Crystal	Space group	System	Method	Result
VNb2MoSi4	Pmmm, No. 47	under 12 GPa	vdW-DF-cx	volume 13.8 Å³/atom
TaTi3Co12	Immm	at 3 GPa	GGA-PBEsol	net moment 0.66 μB/atom